Calculated properties

Cs2MnTeO6 in Imm2
functional: r²SCAN+U
maximum local moment m_max: 2.54 μ_B
saturation magnetic polarisation Js: 0.00 T
ferromagnetic stabilization energy relative to the lowest competing magnetic order: -106 meV per magnetic atom

Cs3NiO2(O2)2 in C2/m
functional: r²SCAN+U
formation energy from the elements: -1.1 eV/atom

NeFeF3 in Pm-3m
functional: r²SCAN+U fit to orders, Monte Carlo
T_N from exchange constants fitted to spin-configuration energies: 445 K

CsAuCl3 in P-1
functional: r²SCAN+rVV10
density: 4.98 g cm⁻³
energy relative to competing phases: 60 meV per atom
energy of cohesion: 2.97 eV/atom

Na5NiS4 in I-42m
functional: BEEF-vdW
formation energy from the elements: -0.7 eV/atom

Eu2RhH5 in I4mm, U: 5, valence: 2
functional: r²SCAN+U, with Eu²⁺ and U = 5 eV
r2SCAN+U band gap including 4f electrons: 0.53 eV

Au3Mo3Se7I7 in R3
functional: DFT (r2SCAN)
formation energy from the elements: -0.3 eV/atom

GdPt2Si2 in I4/mmm
functional: DFT (r2SCAN)
density: 11.60 g cm⁻³
energy relative to competing phases: 76 meV per atom
energy of cohesion: 6.02 eV/atom
DOS at EF: 0.55 per eV per atom